DFT results

Compound  Space group  System  Method  Remark  Result
BaRhBiO6  P312  (11-20) surface plane, 5.4 Å thick layer  LDA  -  net magnetic moment μ 0.00 μB per atom
Sc4CoPd2Zn  R-3m  (10-10) surface plane, 5.3 Å thick layer  HSE  doubtful: it includes the strain energy of another functional's geometry  E_surf 1.49 J/m²
Hf5TiC2N4  P-3m1  neutral V_N (site 2 of 2), 36-atom host supercell  GGA-PBEsol  -  density of electronic states g(E) within roughly 0.4 eV on either side of the Fermi level 0.270 states/eV per atom
CrBO4  I-4  (100) surface plane, 4.6 Å thick layer  r²SCAN+rVV10  -  ionization energy 7.17 eV